{"compound": "NiCoSi2", "space_group": "P4/mmm, no. 123", "system": "(110) surface, thickness t = 7.8 Å", "method": "DFT (PBE)", "remark": "doubtful: it includes the strain energy of another functional's geometry", "surface energy [J/m^2]": 0.67}
{"compound": "HfWN2", "space_group": "P-6m2", "system": "(11-20) surface, 4.4 Å film", "method": "DFT (PBEsol)", "remark": "doubtful: it includes the strain energy of another functional's geometry", "surface energy [J/m^2]": 2.97}
{"compound": "titanium monosilicide", "space_group": "Cmmm, no. 65", "system": "(100) surface, thickness t = 3.6 Å", "method": "DFT (PBEsol)", "remark": "doubtful: it includes the strain energy of another functional's geometry", "surface energy [J/m^2]": 1.74}
{"compound": "lithium nitride hydride", "space_group": "I41/a, no. 88", "system": "(110) surface, thickness t = 5.1 Å", "method": "LAK", "remark": "doubtful: it includes the strain energy of another functional's geometry", "surface energy [J/m^2]": 0.85}
{"compound": "ordered Sc0.5Al0.5N", "space_group": "R-3m, no. 166", "system": "(11-20) surface, thickness t = 6.1 Å", "method": "DFT (PBEsol)", "surface energy [J/m^2]": 2.66}
{"compound": "Hf2LaKO6", "space_group": "I-42m, no. 121", "system": "(100) surface, thickness t = 5.7 Å", "method": "SevenNet-0 (machine-learned potential)", "surface energy [J/m^2]": 0.84}
{"compound": "Zn3Hg2SeTe4", "space_group": "Imm2, no. 44", "system": "(010) surface, thickness t = 8.7 Å", "method": "PBE+D3", "remark": "doubtful: it includes the strain energy of another functional's geometry", "surface energy [J/m^2]": 0.38}
{"compound": "purple gold (AuAl2)", "system": "(110) surface, thickness t = 10.7 Å", "method": "SevenNet-l3i5 (machine-learned potential)", "surface energy [J/m^2]": 1.00}
{"compound": "TiGe2O6", "space_group": "C2", "system": "(001) surface, 11.6 Å film", "method": "DFT (PBEsol)", "surface energy [J/m^2]": 0.71}
{"compound": "L12 Zn3Ti", "system": "(111) surface, thickness t = 11.1 Å", "method": "r2SCAN meta-GGA", "remark": "doubtful: it includes the strain energy of another functional's geometry", "surface energy [J/m^2]": 1.56}
{"compound": "B2 PdAl", "system": "(110) surface, thickness t = 10.8 Å", "method": "DFT (PBE)", "remark": "doubtful: it includes the strain energy of another functional's geometry", "surface energy [J/m^2]": 1.13}
{"compound": "TiGeSi", "space_group": "Fdd2, no. 43", "system": "(010) surface, thickness t = 8.6 Å", "method": "vdW-DF-cx", "remark": "doubtful: it includes the strain energy of another functional's geometry", "surface energy [J/m^2]": 2.11}